DFT results

r2SCAN predicts that Ti₂TaW₂Mo₄ (space group C2/m) has a single-crystal elastic constant C44 of 56.3 GPa, a single-crystal elastic constant C55 of 113 GPa, a single-crystal elastic constant C66 of 90.1 GPa, a single-crystal elastic constant C15 of -2.4 GPa, a single-crystal elastic constant C25 of 5.4 GPa and a single-crystal elastic constant C35 of -1.3 GPa.
r²SCAN+rVV10 gives Ca₄As₂Te (space group Fd-3m) a single-crystal elastic constant C11 of 42.2 GPa, a single-crystal elastic constant C12 of 33.1 GPa and a single-crystal elastic constant C44 of 14.0 GPa.
r2SCAN predicts that ErZnGa (space group P6₃mc) has a single-crystal elastic constant C11 of 178 GPa, a single-crystal elastic constant C12 of 52.1 GPa, a single-crystal elastic constant C13 of 43.7 GPa, a single-crystal elastic constant C33 of 136 GPa and a single-crystal elastic constant C44 of 81.4 GPa.
r²SCAN+rVV10 gives V₂O₅ (space group P2₁/c) a single-crystal elastic constant C44 of 15.8 GPa, a single-crystal elastic constant C55 of 23.2 GPa, a single-crystal elastic constant C66 of 7.9 GPa, a single-crystal elastic constant C15 of 20.4 GPa, a single-crystal elastic constant C25 of 6.3 GPa and a single-crystal elastic constant C35 of 16.8 GPa.